Computed values

triclinic Gd<sub>3</sub>CuO<sub>6</sub> (space group P-1) | r²SCAN | shear modulus 59 GPa | Young's modulus 155 GPa
beta-Ti3Au (space group Pm-3n), (211) surface | PBEsol | surface energy 2.34 J/m2
monoclinic Cu<sub>2</sub>ZnSnTeSe<sub>3</sub> (space group Cm) | HSEsol | volume 23.9 Å³/atom
tetragonal Mg<sub>5</sub>Se<sub>4</sub>S (space group I-4) | r²SCAN | shear modulus 18 GPa | Young's modulus 49 GPa
Mg2Fe3Ga (space group P63/mmc) | r²SCAN | volume 15.1 Å³/atom
rhombohedral Mo<sub>2</sub>O<sub>3</sub> (space group R-3c) | r²SCAN | volume 10.4 Å³/atom
Fe2Al9 (space group P21/c) | r²SCAN | density 3.57 g/cm³ | energy above competing phases 35 meV/atom | cohesive energy 3.92 eV/atom | states at Fermi level 0.31 per eV per atom
H2S3 (space group Fdd2) | r2SCAN+D4 | net moment 0.00 μB/atom